rhombohedral KLi2Sb (space group R3m) by DFT-HSE06 -> formation energy -0.63 eV per atom